{"compound": "zinc cadmium selenide (ZnCd2Se3)", "space_group": "P3m1", "method": "PBEsol+U", "average volume per atom [Å³/atom]": 26}
{"compound": "BaYCuSe3", "space_group": "Cmcm", "method": "SG4", "average volume per atom [Å³/atom]": 25}